{"compound": "orthorhombic NiAg", "space_group": "Pmma", "method": "HISS", "remark": "doubtful: the cell isn't fully relaxed; without LO-TO splitting", "highest optical phonon frequency at Γ [cm-1]": 196}
{"compound": "tetragonal Pt2NiSn", "space_group": "P4/mmm", "method": "r2SCAN", "remark": "without LO-TO splitting", "highest optical phonon frequency at Γ [cm-1]": 195}
{"compound": "rhombohedral In2Al3P5", "space_group": "R3m", "method": "GFN1-xTB (tight binding)", "remark": "without LO-TO splitting", "highest optical phonon frequency at Γ [cm-1]": 403}
{"compound": "cubic NaAc2RuSe6", "space_group": "Fm-3m", "method": "PET-OMat-S (machine-learned potential)", "remark": "not the ground state; without LO-TO splitting", "highest optical phonon frequency at Γ [cm-1]": 304}